When F on N's site next to Mn on Ga's site in wurtzite GaN [P63mc] (charge +1, spin 5/2, about Cs symmetry, nucleus: Ga with 4 N at 1.90 to 1.97 Å, 3.2 Å from the atom with the most spin, mean of 2 alike) is calculated with DD-PBE0 on HSE06 geometries (remark: the isotropic part lacks core polarization), the isotropic ⁶⁹Ga hyperfine coupling a is 11.7 MHz and the axial ⁶⁹Ga hyperfine coupling b (A∥ = a + 2b) is 0.74 MHz.